oxygen vacancy (V_O) in amorphous indium gallium zinc oxide with In:Ga:Zn = 1:1:4 (average over 3 sites, each O site surrounded by 1 Ga + 3 Zn) was studied in DFT-HSE06 (remark: a learned potential made the glass; not checked against measurements), where its lowest vacancy hopping barrier for a single hop in the +2 charge state equals 0.78 eV. Within scalar-relativistic r²SCAN, an isolated neutral Cr–La atom pair (putative electronic ground state) is found to have an energy of the HOMO with the atoms 2.2 Å apart of -3.52 eV.